Calculated properties

Q: What does DFT (r2SCAN) give for Hg5Ni3O8 (R-3m, rhombohedral)?
A: The ρ_calc is 9.77 g/cm³, the E_hull (compound itself excluded from the hull) is 68 meV/atom and the cohesive energy of the solid is 3.07 eV atom⁻¹.